{"compound": "orthorhombic SnSi₃C₂Ge₂", "space_group": "Pmm2", "system": "(001)-plane biaxial strain: +2%", "method": "r2SCAN meta-GGA", "maximum distance from Ge to its first-shell neighbors [Å]": 2.434, "relative change in the (001) interplanar spacing [%]": -1.513}
{"compound": "orthorhombic GeSi₂C₂Sn", "space_group": "Imm2", "system": "+0.5% strain applied along the [010] axis", "method": "DFT (PBEsol)", "maximum distance from Ge to its first-shell neighbors [Å]": 2.461, "average transverse strain [%]": -0.094}
{"compound": "Y2HfGeO7", "space_group": "Cm", "system": "+0.8% uniaxial strain along [010]", "method": "DFT (PBEsol)", "maximum distance from Ge to its first-shell neighbors [Å]": 1.800, "average transverse strain [%]": -0.252}
{"compound": "HfTiGeSi3", "space_group": "C2", "system": "-0.8% biaxial strain in the (010) plane", "method": "DFT (PBE)", "maximum distance from Ge to its first-shell neighbors [Å]": 3.339, "relative change in the (010) interplanar spacing [%]": 0.206}